DFT results

DFT (r2SCAN) predicts that Sr3CaPd4P4 [Pmm2] has a bulk elastic modulus of 82 GPa.

hybrid DFT (HSE06) gives the Mg_Hg^{0} defect in ordered Mg0.5Hg0.5S [R-3m] (28-atom cell) a calculated maximum bandgap in the neighbourhood of the Fermi energy of 2.422 eV and a calculated energy gap between occupied and unoccupied states of 2.422 eV.

DFT-LDA gives HgSnBi2 [Fm-3m] (remark: doubtful: it includes the strain energy of another functional's geometry) a formation energy of 0.09 eV per atom.

DFT (PBEsol) predicts that a (0001)-oriented surface of Mn2Fe4Ni [R-3m] (13.9 Å film) has a work function φ of 5.43 eV.

r²SCAN+D3(BJ) gives the (11-20) surface of MgBeZnTe3 [P3m1] (4.2 Å film) a calculated minimum direct energy gap of 2.613 eV.

hybrid DFT (HSE06) predicts that Sb substituting for Ge (4-fold site) in Ti2IrGe2 [C2/m] (1 in 12) has a substitution energy of 1.10 eV.

r²SCAN+rVV10 predicts that a (10-10)-oriented surface of CoPdSb2 [P-3m1] (6.8 Å film) has an electronic DOS in a window of about ±0.2 eV centered on the Fermi energy of 0.773 states/eV per atom.

PET-OMat-S (machine-learned potential) gives a (100)-oriented surface of BaCaZnBi2 [Cmc21] (9.5 Å film) a specific surface energy of 0.51 J m⁻².